Computed values

1. InSI (Pmmn): r2SCAN+rVV10 theoretical difference between the minimum direct gap and the fundamental band gap of the freestanding monolayer 0.00 eV, isolated-layer ionization energy IE (work function if metallic) 6.56 eV, vacuum potential step across an isolated monolayer 0.00 eV, theoretical band gap increase from bulk to freestanding monolayer 0.25 eV, net magnetic moment per unit area of a freestanding monolayer 0 μB per nm²
2. 1T-palladium ditelluride: r2SCAN+rVV10 theoretical difference between the minimum direct gap and the fundamental band gap of the freestanding monolayer 0.57 eV, isolated-layer ionization energy IE (work function if metallic) 4.73 eV, vacuum potential step across an isolated monolayer 0.00 eV, theoretical band gap increase from bulk to freestanding monolayer 0.24 eV, net magnetic moment per unit area of a freestanding monolayer 0 μB per nm²
3. orthorhombic Si(OH)F₃ (trifluorosilanol) (C222₁): r2SCAN+rVV10 theoretical difference between the minimum direct gap and the fundamental band gap of the freestanding monolayer 0.00 eV, isolated-layer ionization energy IE (work function if metallic) 8.87 eV, vacuum potential step across an isolated monolayer 0.00 eV, theoretical band gap increase from bulk to freestanding monolayer 0.03 eV, net magnetic moment per unit area of a freestanding monolayer 0 μB per nm²
4. Zn2P2Se6 (P-31m): rev-vdW-DF2 theoretical difference between the minimum direct gap and the fundamental band gap of the freestanding monolayer 0.27 eV, isolated-layer ionization energy IE (work function if metallic) 5.68 eV, vacuum potential step across an isolated monolayer 0.00 eV, theoretical band gap increase from bulk to freestanding monolayer 0.42 eV, net magnetic moment per unit area of a freestanding monolayer 0 μB per nm²